Computed values

Compound, Symmetry, System, Functional, Mean atomic volume [Å³/atom]
VPtTe4, C2/m, -0.75% uniaxial deformation along [001], PBE+D3(BJ), 24.5